Calculated properties

| Formula | Symmetry | Functional | Bulk modulus [GPa] |
|---|---|---|---|
| TlGa3O6 | Pna21 | DFT (r2SCAN) | 150 |